{"compound": "AlBN2", "space_group": "P-6m2", "method": "DFT-LDA", "calculated energy band gap [eV]": 2.27}